Compound, System, Functional, Remark, Result
reaction Co(EtCp)2* → Co(EtCp)* + (EtCp)* on Co/Si-terminated CoSi2(110), -, optB88-vdW//rev-vdW-DF2, this method puts whole depositions too far uphill, "reaction energy relative to isolated adsorbed species, without coadsorbate interactions -1.40 eV"
"surface reaction SiCl2F_ads → SiClF_ads + Cl_ads on Ti5Si3(0001), Si/Ti termination", -, rev-vdW-DF2, not checked against measurements; the program warned about an electronic state, "reaction energy relative to isolated adsorbed species, without coadsorbate interactions -1.41 eV"
(100)-oriented Si0.5Ge0.5 with a 2×1 surface whose dimer atoms each carry one Cl, "etch step (*Si)GeCl3 + *Si-Cl → *Si-*Si + GeCl4(g), where the two that stay were already bonded before the step (GeCl4 leaving, with a neighbour's Cl; once the site has reacted with 2 HCl), at the Ge that starts bonded to Cl at 2.15, Cl at 2.16, Cl at 2.16 and Si at 2.45 Å, whose 2.45 Å bond breaks, 1.22 nm² cell", rev-vdW-DF2//r²SCAN+rVV10, r2SCAN+rVV10 missed its lab check on desorption; includes the strain of a crowded layer; may include the relief of strain in an etched pit; one random arrangement of the alloy, ΔE for the reaction giving separated products 1.46 eV; desorption energy E_des of the volatile product 0.30 eV
hydrogen-passivated Ge(100)-2×1 surface with one hydrogen atom on each dimer atom, "etch step (*Ge)GeH3 + *Ge-H → *Ge + *Ge + GeH4(g) (GeH4 leaving, with a neighbour's H; once the site has reacted with 2 H2), 1.28 nm² cell", HSE06-D3(BJ)//r²SCAN+rVV10, r2SCAN+rVV10 missed its lab check on desorption; may include the relief of strain in an etched pit, ΔE for the reaction giving separated products 1.59 eV; desorption energy E_des of the volatile product 0.39 eV
AlH(CH3)I* → AlH(CH3)* + I* on θ-CuAl2(101) (Al/Cu-terminated), -, r²SCAN+rVV10//rev-vdW-DF2, this method puts whole depositions too far uphill, "reaction energy relative to isolated adsorbed species, without coadsorbate interactions -0.08 eV"
dissociation of adsorbed CoCl2 into adsorbed CoCl and Cl on Al/Co-terminated CoAl(110) with 6.6 preadsorbed H atoms per nm², 0.91 nm² cell, optB88-vdW//rev-vdW-DF2, this method puts whole depositions too far uphill, "reaction energy relative to isolated adsorbed species, without coadsorbate interactions -0.49 eV"
otherwise clean (110)-oriented InAs surface, "reaction CH3* + H* → CH4(g) (recombinative desorption) at two bonded surface atoms (In-CH3 and As-H), 1.57 nm² cell", ωB97M-V//r²SCAN+rVV10, not checked against measurements, "overall reaction energy, products separated -0.34 eV; ΔE_r to the adsorbed product state, prior to desorption -0.58 eV; desorption energy E_des (gaseous product) 0.23 eV"
clean Ge(001) 2×1, "reaction In (adatom) + Ge (top layer) → In (top layer) + Ge (adatom) (an adatom's exchange into the top layer), 2.56 nm² cell", rev-vdW-DF2//r²SCAN+rVV10, not checked against measurements, reaction energy ΔE 0.46 eV
La2Hf2O7 in the amorphous state, "reaction Hf-O + NH3 → Hf-NH2 + H-O of one molecule with one Hf-O bond, at one typical bond", rev-vdW-DF2 on r²SCAN+rVV10 geometries, the same calculation in r2SCAN+rVV10 missed its lab check on reaction energies; a learned potential made the glass; the search is unsure in glasses with a metal; the attacked bond doesn't fully break, "ΔE_rxn (vs. free molecule + empty glass, negative = favourable) 1.91 eV"
reaction Rh(cod)(Cp)* + O* → Rh(Cp)* + cyclo[CH(O)CH2CH2CHCHCH2CH2CH]* on Rh(100), "cod: 1,5-cyclooctadiene", r²SCAN+rVV10//rev-vdW-DF2, this method puts whole depositions too far uphill, "reaction energy relative to isolated adsorbed species, without coadsorbate interactions -1.63 eV"
amorphous SnO2, "reaction Sn-O + H2O → Sn-OH + H-O of one molecule with one Sn-O bond, lowest found in a search over such bonds", r²SCAN on r²SCAN+rVV10 geometries, the same calculation in r2SCAN+rVV10 missed its lab check on reaction energies; a learned potential made the glass; the search is unsure in glasses with a metal; the attacked bond doesn't fully break, "ΔE_rxn (vs. free molecule + empty glass, negative = favourable) -1.38 eV"
reaction MoH2Cp2* + H* → MoHCp2* + H2* on Mo(111), -, rev-vdW-DF2, "this method puts whole depositions too far uphill; an adsorbate's ring lies on the surface, and has nearly left its metal", "reaction energy relative to isolated adsorbed species, without coadsorbate interactions 0.94 eV"
hydroxylated (0001) surface of hexagonal La2O3 with 10.0 OH groups per nm², "reaction O-H* + AlMe3 → O-AlMe2* + CH4 (first ligand exchange), 1.20 nm² cell", RPBE//r²SCAN+rVV10, not checked against measurements; other bonds change too, "energy of the separated products relative to the separated reactants -2.43 eV; reaction energy ΔE, separated reactants → adsorbed products (before desorption) -2.25 eV; desorption energy E_des (gaseous product) -0.18 eV"
"fluorinated monoclinic ZrO2(-111), with 18.0 F per nm²", "ligand transfer F* + SiCl4 → Cl* + SiFCl3, which hands Cl to a top Zr atom (originally bonded to 5 F and 3 O; already with 1 Cl in place of as many F), 1.33 nm² cell", RPBE//r²SCAN+rVV10, "not checked against measurements; the product has a lower form; the starting surface has a lower form; the surface is metastable, as it has a lower form", ΔE (separated reactants → separated products) 1.21 eV; desorption energy of the product molecule -0.53 eV
α-cristobalite SiO2(101) with 4.9 single silanols per nm², "etch step (*O)3Si(CH3) + HF(g) + H2O(g) → (*O)3SiF + CH4(g) + H2O(g) (HF replacing CH3, with H2O as the proton's relay), 1.63 nm² cell", HSE06-D3(BJ)//r²SCAN+rVV10, not checked against measurements; other bonds change too, ΔE_rxn with reactants and products at infinite separation -1.27 eV; energy of the adsorbed products relative to the separated reactants -1.74 eV; product desorption energy (total for both gas molecules) 0.47 eV
"amorphous H12Si108 (a-Si:H, 10 at.% H)", "reaction Si-Si + HBr → Si-Br + H-Si of one molecule with one Si-Si bond, at one 2.33 Å bond picked for a low transition state, with the attacked Si bonded to 4 Si, and the leaving Si to 4 Si at angles of 89°, 111° and 134° to the bond", rev-vdW-DF2 on r²SCAN+rVV10 geometries, the same calculation in r2SCAN+rVV10 missed its lab check on reaction energies; a learned potential made the glass; other bonds change too; some cells of the glass have a lower form; the attacked bond doesn't fully break, "ΔE_rxn (vs. free molecule + empty glass, negative = favourable) -0.49 eV"